{"formula": "Mg5PdAl", "sg": "P4/mmm", "xc": "PET-OMat-S (machine-learned potential)", "elastic constant C44 [GPa]": 37.77, "Poisson's ratio (Hill average)": 0.293, "longitudinal speed of sound in a polycrystal [km/s]": 5.424, "transverse speed of sound in a polycrystal [km/s]": 2.935, "elastic Debye temperature [K]": 355.2}
{"formula": "In2AlGaS4", "sg": "Cm, No. 8", "case": "ε_biax = +1% in the (010) plane", "xc": "HSE06", "calculated smallest direct gap [eV]": 2.183}
{"formula": "SrMg6In2", "sg": "P4/mmm, No. 123", "xc": "BLYP", "formation energy [eV per atom]": -0.2}
{"formula": "Y4ZnGe3", "sg": "P4/mmm, No. 123", "xc": "HISS", "density of states within about 0.2 eV of the Fermi level [states/eV per atom]": 0.535}
{"formula": "TaPtCuZn", "sg": "F-43m, No. 216", "xc": "PBEsol", "formation energy [eV per atom]": -0.3}
{"formula": "Cd2HgZnS4", "sg": "R3m, No. 160", "case": "under uniaxial strain of +1% in the [1-100] direction", "xc": "PET-OMat-S (machine-learned potential)", "volume [Å³ per atom]": 25}
{"formula": "CuIn", "sg": "P63/mmc, No. 194", "case": "under uniaxial strain of -3% in the [1-100] direction", "xc": "HSE06", "remark": "doubtful: the k-mesh, or the interpolation on it, may be too coarse", "lowest optical phonon at the zone centre (negative if imaginary) [cm⁻¹]": 100.9}
{"formula": "Ga7AlTe8", "sg": "P3m1, No. 156", "xc": "HSE06+D3(BJ)", "calculated smallest direct gap [eV]": 1.514}